Simulation summary

We ran vdW-DF2 on AsP (space group P2₁/m) and found that its density of states within about 0.2 eV of the Fermi level is 0.107 states/eV per atom.

When the (110) surface of Ba2SrMg (space group P4mm) (12.0 Å film) is calculated with BEEF-vdW (remark: doubtful), the density of states within about 0.2 eV of the Fermi level is 1.472 states/eV per atom.

When the (100) face of VRh (space group Cmmm) (slab thickness = 8.6 Å) is calculated with BEEF-vdW, the density of states within about 0.2 eV of the Fermi level is 1.211 states/eV per atom.

We ran DFT-PBEsol on La₂Au₂Ga (space group P4/mbm) and found that its density of states within about 0.2 eV of the Fermi level is 0.717 states/eV per atom, its shear modulus (Hill average) is 22.84 GPa, its Young's modulus (Hill average) is 62.27 GPa, its elastic constant C11 is 88.12 GPa, its elastic constant C12 is 63.11 GPa and its elastic constant C13 is 69.78 GPa.

We ran BEEF-vdW on the (11-20) face of Mn₄ZnGaC₂ (space group P-6m2) (slab thickness = 4.3 Å) and found that its density of states within about 0.2 eV of the Fermi level is 0.583 states/eV per atom, its spin polarisation near the Fermi level is -18.43 % and its largest spin moment on one atom is 2.802 μB.

When the (010) face of Y₆PSe₃S₂ (space group C2/m) (slab thickness = 17.7 Å) is calculated with r²SCAN+rVV10, the density of states within about 0.2 eV of the Fermi level is 0.431 states/eV per atom.

We ran DFT-PBEsol on the (001) face of rock salt uranium antimonide (slab thickness = 9.1 Å) and found that its density of states within about 0.2 eV of the Fermi level is 3.561 states/eV per atom, its spin polarisation near the Fermi level is 88.46 % and its largest spin moment on one atom is 2.341 μB.

When the (001) face of Nb₆Mo₅Ru (space group Immm) (slab thickness = 20.3 Å) is calculated with HISS, the density of states within about 0.2 eV of the Fermi level is 0.552 states/eV per atom.